Simulation summary

| Formula | Case | Method | Remark | Shortest bond length C-O [Å] | Longest bond length C-O [Å] | Bond length C-N (to the surface) [Å] | Height above the adsorbate-free surface's top heavy atom [Å] |
|---|---|---|---|---|---|---|---|
| aminated monoclinic HfO2(001) slab with 3.8 NH2 and 3.8 OH per nm², both in bridge sites | C atom (in CO2; bonded to 2 O, and to N of the surface) of reacted CO2 (turned into CH2NO2 (with NH2 from the slab, on Hf)), surface coverage 0.95 nm⁻² | r2SCAN+rVV10 | the surface is metastable, as it has a lower form; other products may be lower | 1.25 | 1.30 | 1.34 | 1.0 |